Simulation summary

Crystal & Symmetry & System & Theory & Remark & Result \\
\hline
ordered NbW$_{0.5}$Mo$_{0.5}$C$_2$ & P3m1 & - & DFT (r2SCAN) & - & lattice parameter along the a axis 2.977 angstrom; c 11.41 angstrom; density 9.739 g/cc; average nearest-neighbor distance 2.207 angstrom; min. internuclear distance 2.178 angstrom \\
Ni3In & Pm-3m & Sc substituting for Ni, 1 in 24 & DFT (r2SCAN) & - & lattice parameter along the a axis 3.728 angstrom; average distance from the dopant site to its 12 nearest neighbors 2.702 angstrom; ΔV/V (per-atom volumes) 2.359 % \\
CrPd$_2$Au & P4/mmm & Li substituting for Au (LiAu), sublattice concentration 1/8 & DFT (r2SCAN) & - & lattice parameter along the a axis 4.004 angstrom; c 3.817 angstrom; average distance from the dopant site to its 12 nearest neighbors 2.749 angstrom; ΔV/V (per-atom volumes) -0.869 % \\
Sr$_3$TiFe$_2$O$_9$ & P$\bar{3}$m1 & - & DFT (r2SCAN) & - & lattice parameter along the a axis 5.454 angstrom; c 6.676 angstrom \\
IrGe4 & P3121 & Au substituting for Ge (site 1 of 3), 1 in 24 & DFT (r2SCAN) & - & lattice parameter along the a axis 6.230 angstrom; c 7.825 angstrom; average distance from the dopant site to its 9 nearest neighbors 2.823 angstrom; ΔV/V (per-atom volumes) 0.261 % \\
NbFeIr2 & P4/mmm & Ta substituting for Nb, 1 in 8 & DFT-PBEsol & - & lattice parameter along the a axis 3.831 angstrom; c 3.770 angstrom; average distance from the dopant site to its 12 nearest neighbors 2.695 angstrom; ΔV/V (per-atom volumes) 0.017 % \\
Ag$_3$Cu & P$\bar{6}$m2 & Zn substituting for Cu (ZnCu), sublattice concentration 1/9 & DFT (r2SCAN) & doubtful: the k-mesh, or the interpolation on it, may be too coarse & lattice parameter along the a axis 2.851 angstrom; c 9.116 angstrom \\
Zr$_5$Sn$_3$ & P6$_3$/mcm & Cd substituting for Sn (CdSn), sublattice concentration 1/12 & DFT (r2SCAN) & - & lattice parameter along the a axis 8.513 angstrom; c 5.808 angstrom; average distance from the dopant site to its 11 nearest neighbors 3.094 angstrom; ΔV/V (per-atom volumes) -0.079 % \\